| formula | symmetry | system | functional | density of states within about 0.4 eV of the Fermi level [states/eV per atom] |
|---|---|---|---|---|
| Sr₃SbO₆ | R3̄, no. 148 | - | r2SCAN+D3(BJ)-ATM+SOC | 0.835 |
| SrAu₂Al₂ | P4/nmm, no. 129 | neutral aluminum on the gold site (5-fold site), 40 atoms/cell | r2SCAN | 0.420 |